{"formula": "Co3Pd", "sg": "C2/m, No. 12", "case": "NM calculation", "xc": "DFT (PBE)", "density of electronic states g(E) within roughly 0.2 eV on either side of the Fermi level [states/eV per atom]": 2.446, "average Fermi velocity [10⁵ m/s]": 1.978}
{"formula": "Cd7Sn", "sg": "P4/mmm, No. 123", "case": "shear strain of +4.5% between the [001] and [100] directions", "xc": "DFT-LDA", "density of electronic states g(E) within roughly 0.2 eV on either side of the Fermi level [states/eV per atom]": 0.324, "σ_shear [GPa]": -0.148}
{"formula": "ZrSSe", "sg": "P63mc", "xc": "PBE+D3(BJ)", "remark": "doubtful", "density of electronic states g(E) within roughly 0.2 eV on either side of the Fermi level [states/eV per atom]": 0.175}
{"formula": "Ru2RhNi", "sg": "P2/m, No. 10", "case": "lattice parameters set to Ru2CoNi values", "xc": "DFT (PBEsol)", "density of electronic states g(E) within roughly 0.2 eV on either side of the Fermi level [states/eV per atom]": 1.594, "average Fermi velocity [10⁵ m/s]": 2.339}
{"formula": "rock salt TiN", "xc": "r2SCAN meta-GGA", "density of electronic states g(E) within roughly 0.2 eV on either side of the Fermi level [states/eV per atom]": 0.396, "average Fermi velocity [10⁵ m/s]": 7.466}
{"formula": "BaCuNiP2", "sg": "I-4m2", "xc": "DFT (PBEsol)", "density of electronic states g(E) within roughly 0.2 eV on either side of the Fermi level [states/eV per atom]": 0.590}
{"formula": "AgAl", "sg": "P4/mmm, No. 123", "case": "lattice parameters set to AgIn values", "xc": "revPBE", "density of electronic states g(E) within roughly 0.2 eV on either side of the Fermi level [states/eV per atom]": 0.393, "average Fermi velocity [10⁵ m/s]": 10.28}
{"formula": "ScVPSb", "sg": "P6_3mc, No. 186", "xc": "optB86b-vdW", "remark": "doubtful", "density of electronic states g(E) within roughly 0.2 eV on either side of the Fermi level [states/eV per atom]": 0.341}
{"formula": "La2Au2MgSn", "sg": "P3m1", "case": "on the lattice of Y2Au2MgSn", "xc": "r2SCAN meta-GGA", "density of electronic states g(E) within roughly 0.2 eV on either side of the Fermi level [states/eV per atom]": 0.942}
{"formula": "SrCu2N2", "sg": "P2/m, No. 10", "xc": "r2SCAN+D3(BJ)", "density of electronic states g(E) within roughly 0.2 eV on either side of the Fermi level [states/eV per atom]": 0.629}
{"formula": "TaNbSiGe", "sg": "Pmm2", "case": "at 3 GPa", "xc": "r2SCAN meta-GGA", "density of electronic states g(E) within roughly 0.2 eV on either side of the Fermi level [states/eV per atom]": 0.333}
{"formula": "Pb2HfNbO6", "sg": "P4/mmm, No. 123", "xc": "vdW-DF-cx", "density of electronic states g(E) within roughly 0.2 eV on either side of the Fermi level [states/eV per atom]": 0.365}
{"formula": "MnCo", "sg": "P-6m2, No. 187", "case": "ε_[0001] = +3%, uniaxial", "xc": "LDA (VWN)", "density of electronic states g(E) within roughly 0.2 eV on either side of the Fermi level [states/eV per atom]": 1.379, "average Fermi velocity [10⁵ m/s]": 3.142}
{"formula": "GeSc2Se2Te2", "sg": "R-3m, No. 166", "xc": "r2SCAN+rVV10", "density of electronic states g(E) within roughly 0.2 eV on either side of the Fermi level [states/eV per atom]": 0.686}
{"formula": "alpha-Sn", "case": "ε_[001] = -1.6%, uniaxial", "xc": "PW91", "density of electronic states g(E) within roughly 0.2 eV on either side of the Fermi level [states/eV per atom]": 0.063}
{"formula": "TaIr3", "sg": "Pm-3m, No. 221", "case": "lattice parameters set to FeIr3 values", "xc": "optB88-vdW", "density of electronic states g(E) within roughly 0.2 eV on either side of the Fermi level [states/eV per atom]": 0.333, "average Fermi velocity [10⁵ m/s]": 6.597, "polycrystalline shear modulus in the Voigt-Reuss-Hill approximation [GPa]": 259.8, "E_Hill [GPa]": 656.2, "second-order elastic constant C11 [GPa]": 712.4, "second-order elastic constant C12 [GPa]": 335.7}
{"formula": "NbZrS2Te2", "case": "two-dimensional structure", "xc": "DFT (PBEsol)", "density of electronic states g(E) within roughly 0.2 eV on either side of the Fermi level [states/eV per atom]": 0.574}
{"formula": "InNaO", "sg": "P4/mmm, No. 123", "case": "biaxially strained by +1.5% in the (001) plane", "xc": "PBE+SOC", "density of electronic states g(E) within roughly 0.2 eV on either side of the Fermi level [states/eV per atom]": 0.221, "average Fermi velocity [10⁵ m/s]": 5.085}
{"formula": "TaSbCl", "sg": "P3m1, No. 156", "xc": "r2SCAN meta-GGA", "density of electronic states g(E) within roughly 0.2 eV on either side of the Fermi level [states/eV per atom]": 0.407, "average Fermi velocity [10⁵ m/s]": 5.572}
{"formula": "TaVN2", "sg": "P3m1, No. 156", "xc": "DFT (PBE)", "density of electronic states g(E) within roughly 0.2 eV on either side of the Fermi level [states/eV per atom]": 0.433, "average Fermi velocity [10⁵ m/s]": 2.548, "direction-averaged ωp [eV]": 2.693, "Drude plasma frequency for light polarized in the basal plane [eV]": 2.486, "c-axis Drude plasma frequency [eV]": 3.065, "direction-averaged ρλ [10⁻¹⁶ Ω m²]": 24.77}
{"formula": "MgGeN2", "sg": "P-6m2, No. 187", "xc": "rev-vdW-DF2", "density of electronic states g(E) within roughly 0.2 eV on either side of the Fermi level [states/eV per atom]": 0.871}
{"formula": "TiHf2NbC4", "sg": "C2/m, No. 12", "case": "biaxially strained by -0.8% in the (100) plane", "xc": "DFT (PBEsol)", "density of electronic states g(E) within roughly 0.2 eV on either side of the Fermi level [states/eV per atom]": 0.231, "strain energy Es [meV/atom]": 2.652, "mean in-plane normal stress in the tension-positive convention [GPa]": -4.748}
{"formula": "AuCuAl2", "sg": "P-3m1, No. 164", "xc": "AM05", "density of electronic states g(E) within roughly 0.2 eV on either side of the Fermi level [states/eV per atom]": 0.384, "average Fermi velocity [10⁵ m/s]": 9.671}
{"formula": "NaCuInS3", "sg": "Imm2, No. 44", "xc": "r2SCAN meta-GGA", "density of electronic states g(E) within roughly 0.2 eV on either side of the Fermi level [states/eV per atom]": 0.360}